DFT results

formula & system & theory & remark & result \\
\hline
Zn substituting for Al at the Σ5 (310)[001] symmetric tilt grain boundary in θ-CuAl2 & 1.1 solute atoms per nm² & r2SCAN + Landauer transport & this method missed its lab check on pure metals' clean boundaries; may include another fault beside the boundary; may not be converged & solute-induced increase in specific grain boundary resistance 0.011 fΩ m²; specific resistance (resistance × area) 0.513 fΩ m²; R̄ 32.2 %; specific Landauer conductance (per unit area) 0.6275 ×10¹⁵ S/m² \\
β-Si$_3$N$_4$(0001) with 6.0 NH$_2$/nm² and 6.0 NH/nm² & band of the symmetric N-H stretch of weakly hydrogen-bonded NH2 bonded to Hf and Si (one mode per cell) at the reacting site after the step N-H* + HfBr4 → N-HfBr3* + HBr, supercell cross-section 1.5 nm² & DFT-PBEsol & the product may have lower forms & average length of the bonds undergoing the stretching vibration 1.029 Å \\